PBEsol gives substitutional Si on the Ga site (Si_Ga) in Al5Ga2As7 (space group P1) (sublattice concentration 1/4) a lattice constant a of 5.677 Å, a lattice constant b of 6.954 Å, a lattice constant c of 8.974 Å, a mean distance from the doped site to its 4 nearest neighbours of 2.406 Å and a change in volume per atom of 0.057 %. PBE gives HfZrGe2O8 (space group I-4) a formation energy of -2.58 eV per atom. LDA gives a neutral Zr vacancy in ZrCo2 (space group Fd-3m) (24-atom cell) a density of states within about 0.4 eV of the Fermi level of 1.326 states/eV per atom. LDA gives a neutral Li monovacancy (V_Li) in HfLi2F6 (space group P-31m) (cell size N_atoms = 27) a net spin moment of the cell of 1 μB and a largest spin moment on one atom of 0.090 μB. PBE gives the (100) surface of Sr2HfTiO6 (space group I4/m) (11.2 Å film) an ionization energy of 6.31 eV. TPSS gives GaScO3 (space group R32) a volume of 10.9 Å³ per atom. PBEsol gives CoRuSi2 (space group P21) a formation energy of -0.67 eV per atom. HSE06@PBE gives the (010) facet of baddeleyite (ZrO2) (t_film = 5.2 Å) an ionization energy of 5.04 eV.